Computed values

We ran AM05 on LaH2F (P63mc) (remark: doubtful: it includes the strain energy of another functional's geometry) and found that its energy of mixing from LaF3 and LaH3 in the P63/mmc structure is 35.74 meV/atom.